DFT results

Formula  Symmetry  Theory  Result
EuPd2Al3 intermetallic  P6/mmm  r2SCAN meta-GGA  average Bader volume per Eu atom 19.1 Å³; average Bader volume per Pd atom 27.1 Å³; average Bader volume per Al atom 12.1 Å³
calcium zirconium cobalt phosphide CaZrCo4P4  P4/mmm  r2SCAN meta-GGA  average Bader volume per Ca atom 11.7 Å³; average Bader volume per Zr atom 13.2 Å³; average Bader volume per Co atom 11.1 Å³; average Bader volume per P atom 15.9 Å³